[HSE06] diamond cubic Si in Fd-3m, Pt on Si's site next to Sn on Si's site, charge -1, spin 1/2, about C1 symmetry, nucleus: Si with 4 Si at 2.36 to 2.37 Å, 3.83 Å from the atom with the most spin, mean of 2 alike (remark: sensitive to the k-mesh; rough, as it's sensitive to the k-mesh; the isotropic part lacks core polarization): principal ²⁹Si hyperfine value (smallest in size) = -29.9 MHz, principal ²⁹Si hyperfine value (middle in size) = -31.2 MHz, principal ²⁹Si hyperfine value (largest in size) = -41.5 MHz
[HSE06] 4H-SiC in P6_3mc, Be_Si–H_i pair, 4H polytype, charge 0, spin 1/2, on the quasi-cubic site of Si, about C1 symmetry, nucleus: Si with 4 C at 1.87 to 1.92 Å, 1.87 Å from the atom with the most spin (remark: the isotropic part lacks core polarization): principal ²⁹Si hyperfine value (smallest in size) = 21.1 MHz, principal ²⁹Si hyperfine value (middle in size) = 25.3 MHz, principal ²⁹Si hyperfine value (largest in size) = 26.6 MHz